When the surface reaction CH3CH(CH3)OH_ads → CH3CH(CH3)O_ads + H_ads on Mo(110) with 10.7 × 10¹⁴ cm⁻² of preadsorbed O (lateral cell area: 1.12 nm²) is calculated with optB88-vdW//rev-vdW-DF2 (remark: the same calculation in rev-vdW-DF2 missed its lab check on clean surfaces' barriers; the layer has a lower arrangement that the search missed; any barrier to entering the layer is left out), the energy of the transition state relative to the gas-phase reactant is -0.68 eV.